{"compound": "BaTiNiAs2", "space_group": "I-4m2", "system": "(100) surface, 12.0 Å film", "method": "MS1", "max. atomic spin moment ms [μB]": 0.725}
{"compound": "SrIrCoO6", "space_group": "P312", "system": "(11-20) surface plane, 5.1 Å slab", "method": "DFT-HSE06", "remark": "doubtful: it includes the strain energy of another functional's geometry", "surface energy γ [J m⁻²]": 0.65}